| formula | space group | functional | volume [Å³/atom] |
|---|---|---|---|
| GaSc₄N₅ | I4/m, No. 87 | PET-OMat-S (machine-learned potential) | 11.3 |